formula; symmetry; system; method; remark; result
YGa₆Al; P4/mmm; -; r2SCAN+SOC; -; near-Fermi-level density of states (DOS, window half-width ≈ 0.4 eV) 0.367 states/eV per atom
Ru2NiAg; Cmmm; In substituting for Ag, 1 in 9; hybrid DFT (HSE06); -; near-Fermi-level density of states (DOS, window half-width ≈ 0.4 eV) 0.803 states/eV per atom
Ti4PdZn; P4/mmm; -; DFT (r2SCAN); -; "near-Fermi-level density of states (DOS, window half-width ≈ 0.4 eV) 0.680 states/eV per atom; Hill-averaged shear modulus G_H 58.42 GPa; E_VRH 153.1 GPa; c11 208.6 GPa; c12 88.39 GPa; c13 120.0 GPa"
ordered GaAs₀.₃₇₅Sb₀.₆₂₅; P1; Sn_Sb (site 5 of 5), 1 of 10 replaced; DFT (PBEsol); -; near-Fermi-level density of states (DOS, window half-width ≈ 0.4 eV) 0.129 states/eV per atom
C40 VSi₂; P6₂22; -; DFT (LDA); -; near-Fermi-level density of states (DOS, window half-width ≈ 0.4 eV) 0.468 states/eV per atom
MnP-type WP; Pnma; Pb substituting for W, 1 in 16; DFT (r2SCAN); -; near-Fermi-level density of states (DOS, window half-width ≈ 0.4 eV) 0.487 states/eV per atom
Li₂CdGe; Fm-3m; neutral V_Ge, supercell of 32 atoms; LAK; doubtful; near-Fermi-level density of states (DOS, window half-width ≈ 0.4 eV) 0.262 states/eV per atom
ZrMnZnCu₃; R3m; -; DFT (PBEsol); -; "near-Fermi-level density of states (DOS, window half-width ≈ 0.4 eV) 0.836 states/eV per atom; spin polarization near E_F -57.28 %; maximum spin magnetic moment on a single atom 3.451 μB; MAE (positive for easy axis) 0.003 meV atom⁻¹; magnetocrystalline anisotropy constant K (K > 0 for an easy axis) 0.041 MJ/m³; orbital magnetic moment of the most magnetic element 0.022 μB"
Cu₆Zn₆In; C2/m; neutral In_Cu (site 2 of 2), supercell of 26 atoms; rev-vdW-DF2; -; near-Fermi-level density of states (DOS, window half-width ≈ 0.4 eV) 0.230 states/eV per atom
V₆WSi; Pm-3; Ti_V, 1 of 24 replaced; HSE12; -; near-Fermi-level density of states (DOS, window half-width ≈ 0.4 eV) 0.483 states/eV per atom
Hf3P; I-4; Ti substituting for Hf (14-fold site), 4.17% Ti; hybrid DFT (HSE06); -; near-Fermi-level density of states (DOS, window half-width ≈ 0.4 eV) 0.449 states/eV per atom
Zr3Pt2PdZn3; P31m; Al substituting for Zn, 1 in 9; r2SCAN+SOC; -; near-Fermi-level density of states (DOS, window half-width ≈ 0.4 eV) 0.566 states/eV per atom